Computed values

| compound | system | method | remark | energy of the segregated solute minus that of the solute on a substitutional site in bulk RuAl [eV] |
|---|---|---|---|---|
| W_Ru at the Σ3 (112)[1-10] STGB in CsCl-type RuAl | replacing ruthenium 1.3 Å from the grain-boundary plane, one solute atom for every 0.87 nm² | r²SCAN | not checked against measurements; the host has moments that may be an artifact | -0.70 |